First-principles data

Within DFT-PBEsol, the (10-10) facet of LiTl2TiCl6 (space group R-3, rhombohedral) (8.0 Å slab) is found to have an electronic density of states near the Fermi level (within about 0.2 eV) of 0.556 states/eV per atom, a degree of spin polarisation around EF of 99.97 % and a highest spin magnetic moment among all atomic sites of 1.028 Bohr magnetons.
The (110) surface of Sc4FeGa3 (space group P4/mmm) (6.8 Å film) was studied in r2SCAN+rVV10, where its electronic density of states near the Fermi level (within about 0.2 eV) equals 0.780 states/eV per atom, its degree of spin polarisation around EF equals -19.73 % and its highest spin magnetic moment among all atomic sites equals 2.845 Bohr magnetons.
The (100) facet of Pd8As2P (space group C2/m, monoclinic) (6.7 Å slab) was studied in hybrid DFT (HSE06), where its electronic density of states near the Fermi level (within about 0.2 eV) equals 0.301 states/eV per atom.
TiTaFeCo (space group F-43m, cubic) was studied in DFT-PBEsol, where its electronic density of states near the Fermi level (within about 0.2 eV) equals 0.842 states/eV per atom, its average Fermi velocity equals 3.256 10⁵ m/s, its degree of spin polarisation around EF equals 42.03 %, its GH equals 72.72 GPa, its Young's modulus E in the Hill approximation equals 196.0 GPa and its c11 equals 316.3 GPa.
Within hybrid DFT (HSE06), the (11-20) surface of Mg2Pd4AuBi (space group R-3m) (4.5 Å film) is found to have an electronic density of states near the Fermi level (within about 0.2 eV) of 0.361 states/eV per atom.
The (001) facet of Ti2Te (space group I4/mmm, tetragonal) (13.1 Å slab) was studied in hybrid DFT (HSE06), where its electronic density of states near the Fermi level (within about 0.2 eV) equals 0.717 states/eV per atom.
Within rev-vdW-DF2, the (010) facet of Sc3TaNb2C6 (space group C2/m, monoclinic) (14.3 Å slab) is found to have an electronic density of states near the Fermi level (within about 0.2 eV) of 0.258 states/eV per atom.
Within DFT-PBEsol, the (101) facet of V5MoMn4 (space group P4/mmm, tetragonal) (8.5 Å slab) is found to have an electronic density of states near the Fermi level (within about 0.2 eV) of 0.908 states/eV per atom.